We ran r2SCAN+rVV10 on K2LiPaTe4 (P2/m) and found that its mh* (9° from a*) is 1.3 m_0, its hole mass along the b-axis is 3.1 m_0 and its effective hole mass along a direction tilted 9° from the c axis is 3.8 m_0.

We ran r2SCAN+rVV10 on LaMg3As3 (#194) and found that its mh (∥ ab) is 1.1 m_0 and its c-axis hole effective mass is 2.0 m_0.